DFT results

GGA-PBE predicts that tetragonal Tl2CrMnCl6 (thallium chromium manganese chloride) (P4/mmm) has a density of states within about 0.2 eV of the Fermi energy of 0.092 states/eV per atom, a spin polarization around the Fermi energy of 96.62 % and a maximum spin magnetic moment on a single atom of 4.339 Bohr magnetons.